CuO3Ta (C2/m), temperature: 300
functional: Boltzmann equation in PET-MAD, on a structure that the potential relaxed and DFT didn't
mean lattice thermal conductivity κL at 300 K (BTE, machine learning potential): 2.62 W/m-K
maximum directional lattice thermal conductivity κ_lat at T = 300 K (BTE with MLIP force constants): 4.17 W/m-K
κL along the lowest-κ direction at 300 K (MLIP, BTE): 1.38 W/m-K
ratio of largest to smallest principal lattice thermal conductivity at 300 K from the phonon Boltzmann equation with a machine-learnt potential: 3.02
κL,avg (300 K, isotopically pure, BTE, MLIP): 2.63 W/m-K
mean relative phonon linewidth at 300 K (BTE, machine-learning potential): 3.00 %

Al4N4OZn (R3m), temperature: 300, grain: 20
functional: Boltzmann equation in PET-MAD, on a structure that the potential relaxed and DFT didn't
mean lattice thermal conductivity κL at 300 K (BTE, machine learning potential): 65.16 W/m-K
κL,avg (300 K, isotopically pure, BTE, MLIP): 66.89 W/m-K
mean relative phonon linewidth at 300 K (BTE, machine-learning potential): 0.40 %
off-diagonal share of the lattice thermal conductivity at 300 K in an MLIP-based BTE calculation: 2.00 %
4ph share of the total scattering rate of heat-carrying phonons at 300 K (phonon BTE with an ML potential): 4.0 %
κ-weighted median phonon MFP (MLIP, BTE, 300 K): 73.5 nm

Al2GeO5 (Pnma), temperature: 300
functional: Boltzmann equation in PET-MAD, on a structure that the potential relaxed and DFT didn't
mean lattice thermal conductivity κL at 300 K (BTE, machine learning potential): 10.42 W/m-K
κL,avg (300 K, isotopically pure, BTE, MLIP): 10.51 W/m-K
mean relative phonon linewidth at 300 K (BTE, machine-learning potential): 1.55 %
off-diagonal share of the lattice thermal conductivity at 300 K in an MLIP-based BTE calculation: 5.77 %
4ph share of the total scattering rate of heat-carrying phonons at 300 K (phonon BTE with an ML potential): 13.8 %
κ-weighted median phonon MFP (MLIP, BTE, 300 K): 48.9 nm

AuIrS2 (R-3m), temperature: 300
functional: Boltzmann equation in PET-MAD, on a structure that the potential relaxed and DFT didn't
mean lattice thermal conductivity κL at 300 K (BTE, machine learning potential): 33.05 W/m-K
maximum directional lattice thermal conductivity κ_lat at T = 300 K (BTE with MLIP force constants): 37.41 W/m-K
κL along the lowest-κ direction at 300 K (MLIP, BTE): 30.87 W/m-K
ratio of largest to smallest principal lattice thermal conductivity at 300 K from the phonon Boltzmann equation with a machine-learnt potential: 1.21
κL,avg (300 K, isotopically pure, BTE, MLIP): 33.50 W/m-K
mean relative phonon linewidth at 300 K (BTE, machine-learning potential): 0.50 %

Sc4C3 (I-43d), temperature: 300
functional: Boltzmann equation in PET-MAD, on a structure that the potential relaxed and DFT didn't
mean lattice thermal conductivity κL at 300 K (BTE, machine learning potential): 11.06 W/m-K
maximum directional lattice thermal conductivity κ_lat at T = 300 K (BTE with MLIP force constants): 11.06 W/m-K
κL along the lowest-κ direction at 300 K (MLIP, BTE): 11.06 W/m-K
ratio of largest to smallest principal lattice thermal conductivity at 300 K from the phonon Boltzmann equation with a machine-learnt potential: 1.00
κL,avg (300 K, isotopically pure, BTE, MLIP): 11.07 W/m-K
mean relative phonon linewidth at 300 K (BTE, machine-learning potential): 0.98 %

CaMg2N4W (P3_121), temperature: 300
functional: Boltzmann equation in PET-MAD, on a structure that the potential relaxed and DFT didn't
mean lattice thermal conductivity κL at 300 K (BTE, machine learning potential): 2.87 W/m-K
maximum directional lattice thermal conductivity κ_lat at T = 300 K (BTE with MLIP force constants): 3.41 W/m-K
κL along the lowest-κ direction at 300 K (MLIP, BTE): 2.61 W/m-K
ratio of largest to smallest principal lattice thermal conductivity at 300 K from the phonon Boltzmann equation with a machine-learnt potential: 1.31
κL,avg (300 K, isotopically pure, BTE, MLIP): 2.91 W/m-K
mean relative phonon linewidth at 300 K (BTE, machine-learning potential): 2.81 %

Sc2Se3TeTl2 (R3m), temperature: 300
functional: Boltzmann equation in PET-MAD, on a structure that the potential relaxed and DFT didn't
mean lattice thermal conductivity κL at 300 K (BTE, machine learning potential): 1.17 W/m-K
maximum directional lattice thermal conductivity κ_lat at T = 300 K (BTE with MLIP force constants): 1.46 W/m-K
κL along the lowest-κ direction at 300 K (MLIP, BTE): 0.60 W/m-K
ratio of largest to smallest principal lattice thermal conductivity at 300 K from the phonon Boltzmann equation with a machine-learnt potential: 2.43
κL,avg (300 K, isotopically pure, BTE, MLIP): 1.18 W/m-K
mean relative phonon linewidth at 300 K (BTE, machine-learning potential): 4.30 %

Ba3MgO9Ta2 (P-3m1), temperature: 300
functional: Boltzmann equation in PET-MAD, on a structure that the potential relaxed and DFT didn't
mean lattice thermal conductivity κL at 300 K (BTE, machine learning potential): 6.34 W/m-K
maximum directional lattice thermal conductivity κ_lat at T = 300 K (BTE with MLIP force constants): 6.46 W/m-K
κL along the lowest-κ direction at 300 K (MLIP, BTE): 6.10 W/m-K
ratio of largest to smallest principal lattice thermal conductivity at 300 K from the phonon Boltzmann equation with a machine-learnt potential: 1.06
κL,avg (300 K, isotopically pure, BTE, MLIP): 6.43 W/m-K
mean relative phonon linewidth at 300 K (BTE, machine-learning potential): 1.57 %

Ag2MgO2 (P4_12_12), temperature: 300
functional: Boltzmann equation in PET-MAD, on a structure that the potential relaxed and DFT didn't
mean lattice thermal conductivity κL at 300 K (BTE, machine learning potential): 3.70 W/m-K
maximum directional lattice thermal conductivity κ_lat at T = 300 K (BTE with MLIP force constants): 4.18 W/m-K
κL along the lowest-κ direction at 300 K (MLIP, BTE): 3.46 W/m-K
ratio of largest to smallest principal lattice thermal conductivity at 300 K from the phonon Boltzmann equation with a machine-learnt potential: 1.21
κL,avg (300 K, isotopically pure, BTE, MLIP): 3.76 W/m-K
mean relative phonon linewidth at 300 K (BTE, machine-learning potential): 1.30 %

IMoS (F-43m), temperature: 300
functional: Boltzmann equation in PET-MAD, on a structure that the potential relaxed and DFT didn't
mean lattice thermal conductivity κL at 300 K (BTE, machine learning potential): 3.49 W/m-K
maximum directional lattice thermal conductivity κ_lat at T = 300 K (BTE with MLIP force constants): 3.49 W/m-K
κL along the lowest-κ direction at 300 K (MLIP, BTE): 3.49 W/m-K
ratio of largest to smallest principal lattice thermal conductivity at 300 K from the phonon Boltzmann equation with a machine-learnt potential: 1.00
κL,avg (300 K, isotopically pure, BTE, MLIP): 3.52 W/m-K
mean relative phonon linewidth at 300 K (BTE, machine-learning potential): 1.32 %

BiRbS2 (C2/c), temperature: 300
functional: Boltzmann equation in PET-MAD, on a structure that the potential relaxed and DFT didn't
mean lattice thermal conductivity κL at 300 K (BTE, machine learning potential): 0.84 W/m-K
maximum directional lattice thermal conductivity κ_lat at T = 300 K (BTE with MLIP force constants): 1.32 W/m-K
κL along the lowest-κ direction at 300 K (MLIP, BTE): 0.55 W/m-K
ratio of largest to smallest principal lattice thermal conductivity at 300 K from the phonon Boltzmann equation with a machine-learnt potential: 2.40
κL,avg (300 K, isotopically pure, BTE, MLIP): 0.84 W/m-K
mean relative phonon linewidth at 300 K (BTE, machine-learning potential): 5.12 %

CuLi2S4V (P-42m), temperature: 300
functional: Boltzmann equation in PET-MAD, on a structure that the potential relaxed and DFT didn't
mean lattice thermal conductivity κL at 300 K (BTE, machine learning potential): 5.50 W/m-K
maximum directional lattice thermal conductivity κ_lat at T = 300 K (BTE with MLIP force constants): 10.09 W/m-K
κL along the lowest-κ direction at 300 K (MLIP, BTE): 3.20 W/m-K
ratio of largest to smallest principal lattice thermal conductivity at 300 K from the phonon Boltzmann equation with a machine-learnt potential: 3.15
κL,avg (300 K, isotopically pure, BTE, MLIP): 5.54 W/m-K
mean relative phonon linewidth at 300 K (BTE, machine-learning potential): 2.58 %

BiGeLaO6 (P312), temperature: 300
functional: Boltzmann equation in PET-MAD, on a structure that the potential relaxed and DFT didn't
mean lattice thermal conductivity κL at 300 K (BTE, machine learning potential): 6.43 W/m-K
maximum directional lattice thermal conductivity κ_lat at T = 300 K (BTE with MLIP force constants): 6.78 W/m-K
κL along the lowest-κ direction at 300 K (MLIP, BTE): 5.72 W/m-K
ratio of largest to smallest principal lattice thermal conductivity at 300 K from the phonon Boltzmann equation with a machine-learnt potential: 1.19
κL,avg (300 K, isotopically pure, BTE, MLIP): 6.45 W/m-K
mean relative phonon linewidth at 300 K (BTE, machine-learning potential): 1.40 %

Ba2CaLaMg2TaWN8 (P21), temperature: 300
functional: Boltzmann equation in PET-OMat, on a structure that the potential relaxed and DFT didn't
mean lattice thermal conductivity κL at 300 K (BTE, machine learning potential): 2.33 W/m-K
maximum directional lattice thermal conductivity κ_lat at T = 300 K (BTE with MLIP force constants): 2.94 W/m-K
κL along the lowest-κ direction at 300 K (MLIP, BTE): 1.63 W/m-K
ratio of largest to smallest principal lattice thermal conductivity at 300 K from the phonon Boltzmann equation with a machine-learnt potential: 1.81
κL,avg (300 K, isotopically pure, BTE, MLIP): 2.34 W/m-K
mean relative phonon linewidth at 300 K (BTE, machine-learning potential): 2.82 %

Zn3BeS4 (P-4m2), temperature: 300
functional: Boltzmann equation in PET-MAD, on a structure that the potential relaxed and DFT didn't
mean lattice thermal conductivity κL at 300 K (BTE, machine learning potential): 18.37 W/m-K
κL,avg (300 K, isotopically pure, BTE, MLIP): 20.00 W/m-K
mean relative phonon linewidth at 300 K (BTE, machine-learning potential): 1.14 %
off-diagonal share of the lattice thermal conductivity at 300 K in an MLIP-based BTE calculation: 1.22 %
4ph share of the total scattering rate of heat-carrying phonons at 300 K (phonon BTE with an ML potential): 14.4 %
κ-weighted median phonon MFP (MLIP, BTE, 300 K): 179.4 nm

O4Pb2Sn (Pbam), temperature: 300
functional: Boltzmann equation in PET-MAD, on a structure that the potential relaxed and DFT didn't
mean lattice thermal conductivity κL at 300 K (BTE, machine learning potential): 2.34 W/m-K
maximum directional lattice thermal conductivity κ_lat at T = 300 K (BTE with MLIP force constants): 2.91 W/m-K
κL along the lowest-κ direction at 300 K (MLIP, BTE): 2.03 W/m-K
ratio of largest to smallest principal lattice thermal conductivity at 300 K from the phonon Boltzmann equation with a machine-learnt potential: 1.43
κL,avg (300 K, isotopically pure, BTE, MLIP): 2.36 W/m-K
mean relative phonon linewidth at 300 K (BTE, machine-learning potential): 2.90 %

Ba7Cd2Hf4O21Zn4 (I-4m2), temperature: 300
functional: Boltzmann equation in PET-MAD, on a structure that the potential relaxed and DFT didn't
mean lattice thermal conductivity κL at 300 K (BTE, machine learning potential): 1.60 W/m-K
maximum directional lattice thermal conductivity κ_lat at T = 300 K (BTE with MLIP force constants): 1.65 W/m-K
κL along the lowest-κ direction at 300 K (MLIP, BTE): 1.50 W/m-K
ratio of largest to smallest principal lattice thermal conductivity at 300 K from the phonon Boltzmann equation with a machine-learnt potential: 1.10
κL,avg (300 K, isotopically pure, BTE, MLIP): 1.60 W/m-K
mean relative phonon linewidth at 300 K (BTE, machine-learning potential): 3.39 %

Cu6Cd3As4S12 (R3), temperature: 300
functional: Boltzmann equation in PET-MAD, on a structure that the potential relaxed and DFT didn't
mean lattice thermal conductivity κL at 300 K (BTE, machine learning potential): 1.79 W/m-K
maximum directional lattice thermal conductivity κ_lat at T = 300 K (BTE with MLIP force constants): 1.99 W/m-K
κL along the lowest-κ direction at 300 K (MLIP, BTE): 1.68 W/m-K
ratio of largest to smallest principal lattice thermal conductivity at 300 K from the phonon Boltzmann equation with a machine-learnt potential: 1.19
κL,avg (300 K, isotopically pure, BTE, MLIP): 1.79 W/m-K
mean relative phonon linewidth at 300 K (BTE, machine-learning potential): 3.90 %

BaBe2P2 (P-3m1), temperature: 300, grain: 50
functional: Boltzmann equation in PET-MAD, on a structure that the potential relaxed and DFT didn't
mean lattice thermal conductivity κL at 300 K (BTE, machine learning potential): 10.71 W/m-K
maximum directional lattice thermal conductivity κ_lat at T = 300 K (BTE with MLIP force constants): 11.36 W/m-K
κL along the lowest-κ direction at 300 K (MLIP, BTE): 9.39 W/m-K
ratio of largest to smallest principal lattice thermal conductivity at 300 K from the phonon Boltzmann equation with a machine-learnt potential: 1.21
κL,avg (300 K, isotopically pure, BTE, MLIP): 10.77 W/m-K
mean relative phonon linewidth at 300 K (BTE, machine-learning potential): 1.34 %

orthorhombic N2SnZn (Pna2_1), temperature: 300
functional: Boltzmann equation in PET-MAD, on a structure that the potential relaxed and DFT didn't
mean lattice thermal conductivity κL at 300 K (BTE, machine learning potential): 45.96 W/m-K
maximum directional lattice thermal conductivity κ_lat at T = 300 K (BTE with MLIP force constants): 49.28 W/m-K
κL along the lowest-κ direction at 300 K (MLIP, BTE): 43.63 W/m-K
ratio of largest to smallest principal lattice thermal conductivity at 300 K from the phonon Boltzmann equation with a machine-learnt potential: 1.13
κL,avg (300 K, isotopically pure, BTE, MLIP): 52.98 W/m-K
mean relative phonon linewidth at 300 K (BTE, machine-learning potential): 0.45 %

Fe3PdSb12Sr (R-3), temperature: 300
functional: Boltzmann equation in PET-MAD, on a structure that the potential relaxed and DFT didn't
mean lattice thermal conductivity κL at 300 K (BTE, machine learning potential): 7.13 W/m-K
maximum directional lattice thermal conductivity κ_lat at T = 300 K (BTE with MLIP force constants): 7.84 W/m-K
κL along the lowest-κ direction at 300 K (MLIP, BTE): 6.78 W/m-K
ratio of largest to smallest principal lattice thermal conductivity at 300 K from the phonon Boltzmann equation with a machine-learnt potential: 1.16
κL,avg (300 K, isotopically pure, BTE, MLIP): 7.18 W/m-K
mean relative phonon linewidth at 300 K (BTE, machine-learning potential): 0.69 %

AsOYZn (R-3m), temperature: 300
functional: Boltzmann equation in PET-MAD, on a structure that the potential relaxed and DFT didn't
mean lattice thermal conductivity κL at 300 K (BTE, machine learning potential): 5.34 W/m-K
maximum directional lattice thermal conductivity κ_lat at T = 300 K (BTE with MLIP force constants): 6.00 W/m-K
κL along the lowest-κ direction at 300 K (MLIP, BTE): 4.01 W/m-K
ratio of largest to smallest principal lattice thermal conductivity at 300 K from the phonon Boltzmann equation with a machine-learnt potential: 1.49
κL,avg (300 K, isotopically pure, BTE, MLIP): 5.39 W/m-K
mean relative phonon linewidth at 300 K (BTE, machine-learning potential): 2.70 %

Ca3N2 (Ia-3), temperature: 300
functional: Boltzmann equation in PET-MAD, on a structure that the potential relaxed and DFT didn't
mean lattice thermal conductivity κL at 300 K (BTE, machine learning potential): 5.48 W/m-K
maximum directional lattice thermal conductivity κ_lat at T = 300 K (BTE with MLIP force constants): 5.48 W/m-K
κL along the lowest-κ direction at 300 K (MLIP, BTE): 5.48 W/m-K
ratio of largest to smallest principal lattice thermal conductivity at 300 K from the phonon Boltzmann equation with a machine-learnt potential: 1.00
κL,avg (300 K, isotopically pure, BTE, MLIP): 5.50 W/m-K
mean relative phonon linewidth at 300 K (BTE, machine-learning potential): 2.39 %

hexagonal OZr, temperature: 300
functional: Boltzmann equation in PET-MAD, on a structure that the potential relaxed and DFT didn't
remark: without scattering by electrons; metallic, and in good metals electrons carry most of the heat; the lattice part leaves out scattering by electrons, so may be too high
mean lattice thermal conductivity κL at 300 K (BTE, machine learning potential): 31.90 W/m-K
maximum directional lattice thermal conductivity κ_lat at T = 300 K (BTE with MLIP force constants): 34.28 W/m-K
κL along the lowest-κ direction at 300 K (MLIP, BTE): 30.71 W/m-K
ratio of largest to smallest principal lattice thermal conductivity at 300 K from the phonon Boltzmann equation with a machine-learnt potential: 1.12
κL,avg (300 K, isotopically pure, BTE, MLIP): 35.10 W/m-K
aa component of the lattice thermal conductivity tensor at 300 K (phonon Boltzmann equation, ML interatomic potential): 30.71 W/m-K

AgAl4Ga3S12Tl2 (P2_1), temperature: 300
functional: Boltzmann equation in PET-MAD, on a structure that the potential relaxed and DFT didn't
mean lattice thermal conductivity κL at 300 K (BTE, machine learning potential): 0.42 W/m-K
maximum directional lattice thermal conductivity κ_lat at T = 300 K (BTE with MLIP force constants): 0.51 W/m-K
κL along the lowest-κ direction at 300 K (MLIP, BTE): 0.33 W/m-K
ratio of largest to smallest principal lattice thermal conductivity at 300 K from the phonon Boltzmann equation with a machine-learnt potential: 1.56
κL,avg (300 K, isotopically pure, BTE, MLIP): 0.42 W/m-K
mean relative phonon linewidth at 300 K (BTE, machine-learning potential): 3.84 %

CuO4Rh2 (Fd-3m), temperature: 300
functional: Boltzmann equation in PET-OMat, on a structure that the potential relaxed and DFT didn't
mean lattice thermal conductivity κL at 300 K (BTE, machine learning potential): 11.32 W/m-K
maximum directional lattice thermal conductivity κ_lat at T = 300 K (BTE with MLIP force constants): 11.32 W/m-K
κL along the lowest-κ direction at 300 K (MLIP, BTE): 11.32 W/m-K
ratio of largest to smallest principal lattice thermal conductivity at 300 K from the phonon Boltzmann equation with a machine-learnt potential: 1.00
κL,avg (300 K, isotopically pure, BTE, MLIP): 11.42 W/m-K
mean relative phonon linewidth at 300 K (BTE, machine-learning potential): 0.92 %

MgAl2W4Si6N16 (P-6m2), temperature: 300
functional: Boltzmann equation in PET-MAD, on a structure that the potential relaxed and DFT didn't
mean lattice thermal conductivity κL at 300 K (BTE, machine learning potential): 52.55 W/m-K
κL,avg (300 K, isotopically pure, BTE, MLIP): 56.20 W/m-K
mean relative phonon linewidth at 300 K (BTE, machine-learning potential): 0.35 %
off-diagonal share of the lattice thermal conductivity at 300 K in an MLIP-based BTE calculation: 0.83 %
4ph share of the total scattering rate of heat-carrying phonons at 300 K (phonon BTE with an ML potential): 2.0 %
κ-weighted median phonon MFP (MLIP, BTE, 300 K): 169.9 nm

CuScS2 (P3m1), temperature: 300
functional: Boltzmann equation in PET-MAD, on a structure that the potential relaxed and DFT didn't
mean lattice thermal conductivity κL at 300 K (BTE, machine learning potential): 4.43 W/m-K
maximum directional lattice thermal conductivity κ_lat at T = 300 K (BTE with MLIP force constants): 4.77 W/m-K
κL along the lowest-κ direction at 300 K (MLIP, BTE): 3.75 W/m-K
ratio of largest to smallest principal lattice thermal conductivity at 300 K from the phonon Boltzmann equation with a machine-learnt potential: 1.27
κL,avg (300 K, isotopically pure, BTE, MLIP): 4.45 W/m-K
mean relative phonon linewidth at 300 K (BTE, machine-learning potential): 2.96 %

HgMgS4Zn2 (I-42m), temperature: 300
functional: Boltzmann equation in PET-MAD, on a structure that the potential relaxed and DFT didn't
mean lattice thermal conductivity κL at 300 K (BTE, machine learning potential): 3.37 W/m-K
maximum directional lattice thermal conductivity κ_lat at T = 300 K (BTE with MLIP force constants): 3.78 W/m-K
κL along the lowest-κ direction at 300 K (MLIP, BTE): 2.56 W/m-K
ratio of largest to smallest principal lattice thermal conductivity at 300 K from the phonon Boltzmann equation with a machine-learnt potential: 1.47
κL,avg (300 K, isotopically pure, BTE, MLIP): 3.44 W/m-K
mean relative phonon linewidth at 300 K (BTE, machine-learning potential): 1.97 %

AlAsBeKP (Imm2), temperature: 300
functional: Boltzmann equation in PET-MAD, on a structure that the potential relaxed and DFT didn't
mean lattice thermal conductivity κL at 300 K (BTE, machine learning potential): 4.18 W/m-K
maximum directional lattice thermal conductivity κ_lat at T = 300 K (BTE with MLIP force constants): 5.82 W/m-K
κL along the lowest-κ direction at 300 K (MLIP, BTE): 1.59 W/m-K
ratio of largest to smallest principal lattice thermal conductivity at 300 K from the phonon Boltzmann equation with a machine-learnt potential: 3.66
κL,avg (300 K, isotopically pure, BTE, MLIP): 4.20 W/m-K
mean relative phonon linewidth at 300 K (BTE, machine-learning potential): 2.42 %

NaCuO2 (Pnnm), temperature: 300
functional: Boltzmann equation in PET-MAD, on a structure that the potential relaxed and DFT didn't
mean lattice thermal conductivity κL at 300 K (BTE, machine learning potential): 13.15 W/m-K
maximum directional lattice thermal conductivity κ_lat at T = 300 K (BTE with MLIP force constants): 30.05 W/m-K
κL along the lowest-κ direction at 300 K (MLIP, BTE): 4.23 W/m-K
ratio of largest to smallest principal lattice thermal conductivity at 300 K from the phonon Boltzmann equation with a machine-learnt potential: 7.10
κL,avg (300 K, isotopically pure, BTE, MLIP): 13.29 W/m-K
mean relative phonon linewidth at 300 K (BTE, machine-learning potential): 2.48 %

CdGa4ON4 (Imm2), temperature: 300
functional: Boltzmann equation in PET-MAD, on a structure that the potential relaxed and DFT didn't
mean lattice thermal conductivity κL at 300 K (BTE, machine learning potential): 38.30 W/m-K
maximum directional lattice thermal conductivity κ_lat at T = 300 K (BTE with MLIP force constants): 49.63 W/m-K
κL along the lowest-κ direction at 300 K (MLIP, BTE): 28.76 W/m-K
ratio of largest to smallest principal lattice thermal conductivity at 300 K from the phonon Boltzmann equation with a machine-learnt potential: 1.73
κL,avg (300 K, isotopically pure, BTE, MLIP): 41.21 W/m-K
mean relative phonon linewidth at 300 K (BTE, machine-learning potential): 0.49 %